Computed values

RPBE//r2SCAN+rVV10 predicts that the etch step (*Ge)2(*SiCl)GeCl → the surface without it + GeCl2(g) (GeCl2 leaving, with its neighbour's Cl) on Si0.5Ge0.5(100) 2×1 with a single Cl bonded to each dimer atom (Ge site with starting neighbours Cl 2.16 Å, Ge 2.44 Å, Ge 2.45 Å, Si 2.47 Å, cell area 1.22 nm²) (remark: r2SCAN+rVV10 missed its lab check on desorption; for the first to leave a perfect terrace; one random arrangement of the alloy) has a reaction energy (to the separated products) of 2.92 eV.
harmonic transition-state theory on RPBE//rev-vdW-DF2 gives the reaction Rh(acac)(cod)* → Rh(acac)* + cod* on Rh(111) precovered with 5.7 NH per nm² (1.57 nm² cell, acac: acetylacetonate, cod: 1,5-cyclooctadiene) (remark: any barrier to entering the layer is left out; only an estimate, as no saddle converged; may be too fast, as any rise to the separated fragments isn't counted) a log10 of the reaction probability per collision from the gas (300 °C, if the layer doesn't block it) of -29.6.
CCSD(T)//ωB97X-D3(BJ) predicts that the gas-phase dissociative ionization e⁻ + RhCp(PH3) → Rh(PH3) + Cp⁺ + 2 e⁻ (remark: not checked against measurements; a ground state's spin is unsure) has a thermochemical threshold energy at 0 K of 11.51 eV.
DFT-HSE06 gives the Zn-Mg pair (Zn_Al–Mg_Al) in α-aluminum oxide in R-3c (lowest-energy configuration for each charge state) (remark: the supercell may bias an open shell's anisotropy; not checked against measurements) a lowest principal value of the elastic dipole (positive if it expands the crystal) (charge 0) of 11.6 eV, a middle principal value of the elastic dipole (positive if it expands the crystal) (charge 0) of 15.0 eV and a highest principal value of the elastic dipole (positive if it expands the crystal) (charge 0) of 17.1 eV.
r2SCAN+rVV10 predicts that a 2-atom Fe nanocluster on Mo(110) with O occupying threefold hollows in a (2×1) superstructure at 50% of a monolayer (most stable structure found, including reactions with the surface) (remark: it reacts with the surface, and a lower structure may well be missing) has a shortest Fe-Fe distance within the cluster of 2.56 Å, a shortest distance to a surface O atom of 1.73 Å, a net Bader charge on the cluster of 1.58 e, a net Hirshfeld spin moment on the cluster of 0.2 μB and an adhesion energy against the free cluster frozen in this shape (positive if bound) of 5.73 eV.
ωB97M-V//ωB97X-D3(BJ) predicts that the ligand redistribution Ti(CH3)3Cl(g) + Al(CH3)3(g) → Ti(CH3)4(g) + Al(CH3)2Cl(g) (remark: not checked against measurements) has a reaction enthalpy at 298 K of 29.8 kJ/mol, a Gibbs energy of reaction at 100 °C and 1 bar of 30.9 kJ/mol, a Gibbs energy of reaction at 200 °C and 1 bar of 31.1 kJ/mol, a Gibbs energy of reaction at 300 °C and 1 bar of 31.2 kJ/mol and a Gibbs energy of reaction at 400 °C and 1 bar of 31.3 kJ/mol.
binary-encounter-Bethe (BEB) theory on G0W0 levels//ωB97X-D3(BJ) gives gaseous CoOI2 (name: diiodooxocobalt) (remark: not checked against measurements; a ground state's spin is unsure) a total electron-impact ionization cross section at 10 eV of 0.0794 Å², a total electron-impact ionization cross section at 12 eV of 1.07 Å², a total electron-impact ionization cross section at 15 eV of 3.37 Å², a total electron-impact ionization cross section at 20 eV of 6.66 Å², a total electron-impact ionization cross section at 30 eV of 10.9 Å² and a total electron-impact ionization cross section at 50 eV of 14.0 Å².
PBEsol on HSE06 geometries gives an N vacancy (charge -1; 3.9 Å into the GaN from the interface at the Ga face (0001) of GaN; nearest its centre are Ga at 1.8 Å, Ga at 1.8 Å and Ga at 1.9 Å) in a stack of SiO2 on the polar planes of GaN (remark: atoms' shifts narrowly missed their lab check; one small model of the interface) an initial-state N 1s binding-energy shift caused by the defect (one atom 3.4 Å from the defect's centre, the lower in value of 2 sorts there) of -0.59 eV and an initial-state N 1s binding-energy shift caused by the defect (one atom 3.4 Å from the defect's centre, the higher in value of 2 sorts there) of -0.53 eV.
r2SCAN+rVV10 gives a C atom (bonded to 3 H and C; one of 3 alike) of intact adsorbed dicobalt hexacarbonyl tert-butylacetylene on fluorinated monoclinic HfO2(-111) surface (18.3 F/nm²) (adsorbed at a surface density of 0.76 × 10¹⁴ per cm²) (remark: the surface is metastable, as it has a lower form; a bond of the surface opens) a bond length C-H of 1.09 Å, a bond length C-C of 1.54 Å and a height above the adsorbate-free surface's top heavy atom of 5.1 Å.
ωB97X-D3(BJ) predicts that the transition state of the gas-phase abstraction Nb((CH3)3CN)(N(CH3)2)3 + CH3 → Nb(CH3C(CH2)(CH3)N)(N(CH3)2)3 + CH4 (via the spin-doublet route) has a C-H distance (breaking bond) of 1.33 Å, a C-H Mayer bond order (breaking bond) of 0.51, a C-H distance (forming bond) of 1.36 Å and a C-H Mayer bond order (forming bond) of 0.55.
r2SCAN-D4//ωB97X-D3(BJ) gives the ligand redistribution ZnCl2(g) + SiH(CH3)3(g) → ZnHCl(g) + SiCl(CH3)3(g) (remark: not checked against measurements) an activation enthalpy at 298 K (from separated reactants, singlet path) of 64.3 kJ/mol.
PBEsol ΔSCF on r2SCAN geometries gives an O atom (bonded to 2 Hf at 1.97 to 2.04 Å and 1 La at 2.41 Å; bonded to the added La; 2.7 Å into the monoclinic HfO2(001) from the electrode's outer plane) at La on Ti's site (0.5 Å outside the electrode's outer plane) in a stack of Ti3AlC(001)/m-HfO2(001)/Ti3AlC(001) stack (remark: atoms' shifts narrowly missed their lab check; one small model of the interface; atoms move off their sites; the stack's own moments are left out) a core-level O 1s binding-energy shift (relative to the same atom without the defect) of -0.24 eV, an initial-state part of the O 1s shift (relative to the same atom without the defect) of -0.32 eV and a final-state (screening) part of the O 1s shift (relative to the same atom without the defect) of 0.08 eV.